Simulation summary

compound	space group	case	functional	remark	result
two-atom system of uncharged Mg and Ga in free space	-	lowest electronic state found, spin-unrestricted	scalar-relativistic MP2	unlike r2SCAN's	net number of unpaired spins (0.7 Å apart) 3
hydroxylated α-Al₂O₃(0001) surface with 15.3 bridging OH groups per nm²	-	C atom (bonded to 3 H and C; one of 3 alike) of intact adsorbed AlEt3, coverage 0.73 per nm²	r2SCAN ΔSCF on r2SCAN+rVV10 geometries	not checked against measurements	core-level C 1s binding-energy shift (relative to C bonded to 3 H and C in gaseous AlEt3) -1.74 eV; initial-state part of the C 1s shift (relative to C bonded to 3 H and C in gaseous AlEt3) -0.84 eV; final-state (screening) part of the C 1s shift (relative to C bonded to 3 H and C in gaseous AlEt3) -0.90 eV
HZO	Cmmm, orthorhombic	Ti interstitial defect (Tiᵢ), with the pure elements as reservoirs	HSE	a lower state may be missing; a hybrid suits this metal reservoir poorly; not checked against measurements	formation energy with Fermi level at valence band top (charge 0) 2.63 eV; formation energy with Fermi level at valence band top (charge -1) 7.63 eV; formation energy with Fermi level at valence band top (charge -2) 12.77 eV
silicon	-	As interstitial defect (Asᵢ), with the pure elements as reservoirs	r2SCAN with HSE06 band edges	a lower state may be missing; not checked against measurements	formation energy with Fermi level in mid gap 4.03 eV; most stable charge with Fermi level in mid gap 0.00 e
amorphous Si₃N₄, surface groups: 4.3 NH₂/nm² + 4.3 NH/nm²	-	reaction MeSH → SMe* + H* (by S-H scission, opening one of the surface's Si-N bonds; MeSH = methanethiol), 1.16 nm² cell, gas at 10 Pa	transition-state theory on optB88-vdW//r2SCAN+rVV10	r2SCAN+rVV10 missed its lab check on sticking probabilities; its edge-sharing tetrahedra may be unusually reactive; one patch of a glass that a learned potential made; the slab has a lower form; with estimated vibrations	Arrhenius activation energy of the reaction from the adsorbed state (250 °C) 0.68 eV; log10 of the rate constant of the reaction from the adsorbed state in s⁻¹ (250 °C) 6.6; log10 of the reverse rate constant in s⁻¹ (250 °C) 7.8; log10 of the forward rate per site in s⁻¹, ignoring the reverse reaction (250 °C) 0.6
OH⁻ formation from gaseous Si(OH)₂ by electron-induced ion-pair dissociation, leaving Si(OH)⁺	-	-	B2GP-PLYP-D3(BJ)//ωB97X-D3(BJ)	not checked against measurements	thermochemical threshold energy at 0 K 10.17 eV
a-InGaZnO (In:Ga:Zn = 2:1:1)	-	O atom (bonded to 1 In, 1 Ga and 1 Zn at 1.82 to 2.18 Å), defect-free, quenched sample 3	LAK on r2SCAN geometries	such values missed their lab check; a learned potential made the glass; the sign means little, as η is near 1	quadrupole coupling C_Q of ¹⁷O -3.26 MHz
SiO₂ (amorphous, surface OH: 4.1 nm⁻²)	-	band of the umbrella of CH3 bonded to N (mixed with the antisymmetric deformation of CH3 bonded to Si; 2 modes per cell) at the reacting site before the step O-H* + O-SiMe2(NMe2)* → (O)2SiMe2* + HNMe2 (earlier: SiMe2(NMe2)2 binds at O-H and loses NMe2 as HNMe2), 1.5 nm² cell	rev-vdW-DF2	such values missed their lab check in r2SCAN+rVV10; one small patch, and a learned potential made the glass	harmonic wavenumber (intensity-weighted mean) 1404 cm-1
indium gallium zinc oxide	R3m, rhombohedral	Al atom occupying a Ga lattice site (Al(Ga))	r²SCAN	-	Bader charge of the Al atom (defect charge 0) 2.59 e
CH₃CH₂CH₂C adsorbate on Pt(111)	-	-	rev-vdW-DF2	-	shortest bond from adsorbate C to surface Pt 2.01 Å; longest C-C bond length within the adsorbate 1.54 Å
indium(III) phosphide	F4̄3m, cubic	in tension along [110], other stresses relaxed	HSE06 on r2SCAN geometries	the same calculation in r2SCAN missed its lab check	ideal tensile strength (estimated at r2SCAN's peak strain) 13.0 GPa
reaction Hf(N(CH3)2)2(NH2)* + H* → Hf(N(CH3)2)(NH2)* + HN(CH3)2* on Hf/N-terminated HfN(100)	-	-	harmonic transition-state theory on r2SCAN+rVV10//rev-vdW-DF2	the same calculation in rev-vdW-DF2 missed its lab check on barriers; the program warned about an electronic state; a lower minimum lies just before the saddle; only an estimate, as no saddle converged	log10 of the forward rate constant in s⁻¹ (200 °C, per site at unit coverages) -7.2; log10 of the forward rate constant in s⁻¹ (300 °C, per site at unit coverages) -3.4; log10 of the forward rate constant in s⁻¹ (400 °C, per site at unit coverages) -0.7
CH₃OH* → CH₃* + OH* on Rh(211)	-	-	rev-vdW-DF2	this method missed its lab check; a lower path, on which other bonds change too, may exist	activation barrier from the adsorbed reactant 1.37 eV; energy of the transition state relative to the gas-phase reactant 0.55 eV
Pb adatom on a free-standing 1H-MoSe₂ monolayer containing a single top-layer Se vacancy	-	where it lands from below	r2SCAN+rVV10	-	Bader charge of Pb 0.61 e; Hirshfeld moment of Pb 0.72 μB; net spin moment 0 μB; shortest Pb-Se distance 2.83 Å
AlMe2Cl adsorbed on hydroxylated bixbyite Y2O3(111), with 3.1 bridging OH per nm²	-	coverage 0.52 per nm², intact	rev-vdW-DF2//r2SCAN+rVV10	not checked against measurements; counts from the monomer, though the vapour can be largely dimers	adsorption energy (negative if bound) -2.97 eV
gaseous Fe(CO)3(SMe2)	-	name: tricarbonyl(dimethyl sulfide)iron	ωB97X-D3(BJ)	a ground state's spin is unsure	Fe-C distance (center to ligand) 1.838 Å; Fe-S distance 2.317 Å; C-Fe-C angle 99 degrees; smallest C-Fe-S angle 117 degrees; largest C-Fe-S angle 119 degrees
gas-phase dissociative ionization e⁻ + Ga(allyl)Me2 → GaMe2 + allyl⁺ + 2 e⁻	-	-	B2GP-PLYP-D3(BJ)//ωB97X-D3(BJ)	not checked against measurements	thermochemical threshold energy at 0 K 10.56 eV
wurtzite GaN with 16.7% Sc on the cation sublattice	-	(0001) film at +1% biaxial strain, one quasi-random Ga40Sc8N48 cell, lowest unconstrained path found for polarization reversal in 48 formula units	LDA	not checked against measurements	switching barrier 98.4 meV per formula unit
asymmetric 52.2° grain boundary (3 -4 0)/(2 -11 10) (Σ75) in CsCl-type RhAl	-	-	GGA-PBEsol	not checked against measurements	grain boundary energy 1.66 J/m²
GaN	P63mc	Al on Ga's site at the I1 stacking fault on (0001), charge 0	HSE06 on r2SCAN geometries	not checked against measurements	segregation energy (on the site nearest the fault plane, negative if bound) 0.001 eV; segregation energy (on the lowest site near the fault, negative if bound) 0.000 eV
zinc blende AlN co-doped with 33.3% Zn and 16.7% Ta on the cation sites	-	stress-free, one quasi-random Al24Zn16Ta8N48 cell	r²SCAN	not checked against measurements	energy relative to the wurtzite phase 47.3 meV per formula unit
monoclinic hafnium dioxide	-	Si–vacancy complex (Si(Hf)–v(O)), charge 0, at a 3-fold site of O, C1 symmetry	RPBE at r2SCAN's lattice	-	mean distance from Si to 2 O neighbours (for the defect's Si) 1.738 Å
interstitial hydrogen near the interface between Si₃N₄ and Si(111)	-	3.3 Å into the amorphous Si3N4 from interface 1, bonded to 1 N at charge +1, bonded to 1 Si at charge -1	HSE	one site in one model; one charge is only metastable; this method missed its lab check; includes rebonding	mass-weighted displacement ΔQ between the charge states (+1/-1) 5.6 amu^½ Å
germanium	-	H interstitial defect (Hᵢ), at the measured lattice, charge +1	r²SCAN	such values missed their lab check; one k-point can split like atoms by about 0.3 eV	initial-state Ge 2p binding-energy shift from the perfect crystal (mean over 2 atoms 1.7 Å from the defect's centre) 0.65 eV; initial-state Ge 2p binding-energy shift from the perfect crystal (mean over 6 atoms 3.2 Å from the defect's centre) 0.27 eV; initial-state Ge 2p binding-energy shift from the perfect crystal (mean over 7 atoms 4.2 Å from the defect's centre) 0.23 eV